Simulation summary

Ti2SiAs3 (space group No. 115)
functional: HSE12s
density of states within about 0.4 eV of the Fermi energy: 0.266 states/eV per atom

Sc2Ir2O7 (scandium iridium oxide) (space group No. 227)
functional: r2SCAN meta-GGA
density of states within about 0.4 eV of the Fermi energy: 0.474 states/eV per atom

Ti6TaSiC4 (space group No. 187), Sc_Ta center, substitution level 1/4
functional: r2SCAN meta-GGA
density of states within about 0.4 eV of the Fermi energy: 0.424 states/eV per atom

Ga5Al3N6P2 (space group Cm)
functional: HSE06 hybrid DFT
density of states within about 0.4 eV of the Fermi energy: 0.007 states/eV per atom

Sc5IrZn4 intermetallic (space group No. 123), Mg_Sc center (site 1 of 3), substitution level 1/20
functional: r2SCAN meta-GGA
density of states within about 0.4 eV of the Fermi energy: 0.607 states/eV per atom

Sr2In2Bi2As (strontium indium bismuth arsenide) (space group No. 12), Sb_Bi center, substitution level 1/8
functional: r2SCAN meta-GGA
density of states within about 0.4 eV of the Fermi energy: 0.300 states/eV per atom

ordered AlP0.5As0.5 (space group No. 187), Ge_As center, substitution level 1/9
functional: DFT (PBEsol)
density of states within about 0.4 eV of the Fermi energy: 0.213 states/eV per atom

Pd6AuAg intermetallic (space group No. 123), neutral Ag_Au center, 32-atom simulation cell
functional: DFT (PBEsol)
density of states within about 0.4 eV of the Fermi energy: 1.130 states/eV per atom

HfPtZn intermetallic (space group No. 189), Hf-site vanadium, V doping level: 16.7%
functional: DFT (PBEsol)
density of states within about 0.4 eV of the Fermi energy: 0.594 states/eV per atom
spin polarization ratio near the Fermi energy: 2.09 %
net spin magnetization integrated over the cell: 1.859 μ_B
maximum atom-resolved spin moment: 1.566 μ_B

Ta2Pd9Zn intermetallic (space group No. 123), neutral V_Ta center, 24-atom simulation cell
functional: HSE06 hybrid DFT
density of states within about 0.4 eV of the Fermi energy: 0.436 states/eV per atom

ordered PtSSe0.5Te0.5 (space group No. 8)
functional: DFT-LDA
density of states within about 0.4 eV of the Fermi energy: 0.251 states/eV per atom

Hf6O (hafnium oxide) (space group No. 148), Hf-site vanadium, substitution level 1/24
functional: N12
density of states within about 0.4 eV of the Fermi energy: 0.706 states/eV per atom

ordered PdIn0.75Al0.25 (space group No. 123)
functional: DFT (PBEsol)
remark: doubtful
density of states within about 0.4 eV of the Fermi energy: 0.317 states/eV per atom

Pd3Au4Bi intermetallic (space group No. 139), Pt_Pd center (next to 8 Au and 4 Pd), substitution level 1/15
functional: r2SCAN meta-GGA
density of states within about 0.4 eV of the Fermi energy: 0.418 states/eV per atom

Ge3SiC (space group No. 12), neutral C_Si center, 30-atom simulation cell
functional: AM05
density of states within about 0.4 eV of the Fermi energy: 0.091 states/eV per atom

Zr2PdAl intermetallic (space group No. 123)
functional: optB88-vdW
density of states within about 0.4 eV of the Fermi energy: 0.771 states/eV per atom

ZrNb2Si2C5 (space group No. 156), N_C center (next to 3 Nb and 1 Si), substitution level 1/20
functional: DFT (PBEsol)
density of states within about 0.4 eV of the Fermi energy: 0.298 states/eV per atom

B2 NiMn (space group Pm-3m), W substituting for Mn, 12.5% W
functional: MS2
density of states within about 0.4 eV of the Fermi energy: 0.818 states/eV per atom
spin polarization ratio near the Fermi energy: -46.60 %
net spin magnetization integrated over the cell: 34.18 μ_B
maximum atom-resolved spin moment: 3.730 μ_B

RhMoO5 (rhodium molybdenum oxide) (space group No. 51)
functional: DFT-LDA
density of states within about 0.4 eV of the Fermi energy: 0.379 states/eV per atom
maximum atom-resolved spin moment: 0.001 μ_B

Ca3Pt4Si2 (calcium platinum silicide) (space group No. 12), neutral V_Pt center (9-fold site), 27-atom simulation cell
functional: DFT (PBEsol)
density of states within about 0.4 eV of the Fermi energy: 0.480 states/eV per atom

MgCd3Ga5 (space group Fmm2)
functional: DFT (PBEsol)
density of states within about 0.4 eV of the Fermi energy: 0.379 states/eV per atom
highest Gamma-point phonon wavenumber of the calculated cell: 201.2 1/cm
excess enthalpy over a mechanical mixture of I4/mmm MgCd8 and I4/mmm MgGa8: 30.25 meV/atom

Ru3CoAgAl5 intermetallic (space group No. 8), Ir_Ru center (next to 1 Ag, 7 Al, 2 Co and 4 Ru), substitution level 1/9
functional: DFT (PBEsol)
density of states within about 0.4 eV of the Fermi energy: 0.537 states/eV per atom
spin polarization ratio near the Fermi energy: -32.37 %
net spin magnetization integrated over the cell: 6.657 μ_B
maximum atom-resolved spin moment: 1.752 μ_B

Ca2Mg3Ir intermetallic (space group No. 194)
functional: mBEEF
density of states within about 0.4 eV of the Fermi energy: 0.563 states/eV per atom

Sr3Rh2Zn (space group R-3c)
functional: HSE06 hybrid DFT
remark: doubtful: the average over energy may be far from the value at the Fermi level itself, and can even change the other way
density of states within about 0.4 eV of the Fermi energy: 0.357 states/eV per atom

ordered ScSe0.5S0.5 (space group No. 194), P_Se center, substitution level 1/8
functional: rev-vdW-DF2
density of states within about 0.4 eV of the Fermi energy: 0.404 states/eV per atom

tungsten diboride (space group No. 12)
functional: DFT (PBEsol)
density of states within about 0.4 eV of the Fermi energy: 0.276 states/eV per atom

Hf2VS3Se3 (space group No. 1), neutral S_Hf center (next to 4 S and 2 Se), 36-atom simulation cell
functional: HSE06+D3(BJ)
density of states within about 0.4 eV of the Fermi energy: 0.046 states/eV per atom
spin polarization ratio near the Fermi energy: 72.99 %
net spin magnetization integrated over the cell: 4 μ_B
maximum atom-resolved spin moment: 1.346 μ_B

hcp elemental iron (space group No. 194), Cr_Fe center, substitution level 1/36
functional: v2-sregTM
remark: doubtful
density of states within about 0.4 eV of the Fermi energy: 0.982 states/eV per atom
spin polarization ratio near the Fermi energy: 0.39 %
maximum atom-resolved spin moment: 1.948 μ_B

Pt5In intermetallic (space group No. 189), Co_Pt center (next to 3 In and 9 Pt), Co doping level: 6.67%
functional: r2SCAN+rVV10
density of states within about 0.4 eV of the Fermi energy: 0.756 states/eV per atom
spin polarization ratio near the Fermi energy: -13.08 %
net spin magnetization integrated over the cell: 3.321 μ_B
maximum atom-resolved spin moment: 2.313 μ_B

CaScTiPt2 (space group I-4m2), Nb substituting for Sc, 1 in 5
functional: BEEF-vdW
density of states within about 0.4 eV of the Fermi energy: 0.758 states/eV per atom

cubic Laves phase ScNi2, Zn_Ni center, Zn doping level: 25%
functional: DFT (PBEsol)
density of states within about 0.4 eV of the Fermi energy: 0.679 states/eV per atom

Nb4VRu intermetallic (space group No. 123)
functional: AM05
density of states within about 0.4 eV of the Fermi energy: 0.945 states/eV per atom